Computed values

formula	symmetry	method	electron effective mass [m_e]
ordered Ga0.5Al0.5Sb	Cm	PBEsol	0.12